Simulation summary

r²SCAN run on monoclinic Hg(SCN)2 [No. 12] finished: conduction-band density of states effective mass = 1.38 mₑ, m*_DOS,h = 1.85 mₑ, smallest vertical gap to the next band up among states near the conduction band edge = 1.78 eV, electron effective mass in the lightest direction = 0.41 mₑ, largest principal value of the conduction-band effective mass tensor = 2.84 mₑ, abs(Ec↑ − Ec↓) = 0.00 eV
r²SCAN run on Y5Ge3 [P63/mcm], (10-11) surface finished: specific surface energy = 1.35 J/m2
r²SCAN run on tetragonal LaPd2B2C [No. 139] finished: modulus of rigidity (G) = 58 GPa, Young modulus = 157 GPa
r2SCAN+rVV10 run on CaPbTe2 [R-3m], (10-11) surface finished: specific surface energy = 0.53 J/m2
r2SCAN+U+rVV10 run on Cu2VO3(AsO4) [P-1] finished: V/N = 12.6 Å³ per atom
r²SCAN run on 2H-WS2 finished: modulus of rigidity (G) = 32 GPa, Young modulus = 77 GPa [observed: WS2 (P63/mmc): Young's modulus = 302.4 GPa (monolayer)]
r²SCAN run on Y5HfN6 [C2/m], (10-1) surface finished: E_vac − EF = 1.82 eV
HSE run on monoclinic BaZn(SeO3)2 [No. 14] finished: calculated band gap = 5.36 eV [observed: BaZn(SeO3)2 (phase not stated): optical gap = 3.8 eV (monoclinic)]
r²SCAN run on monoclinic Na2GeS3 [No. 14] finished: enthalpy of formation = -1.00 eV/atom
the study of adsorption in HSE06+D4 (starting from r2SCAN+rVV10's structures) run on tetragonal RaAg2GeS4(001) surface [No. 121] finished: adsorption energy E_ads of CO calculated using HSE06 with the D4 dispersion correction = -0.35 eV
r2SCAN+rVV10 run on tetragonal Be2TeSe [No. 115] finished: modulus of rigidity (G) = 49 GPa, Young modulus = 119 GPa
r²SCAN run on orthorhombic Tl2GeO3 [No. 36] finished: net spin moment = 0.00 μB/atom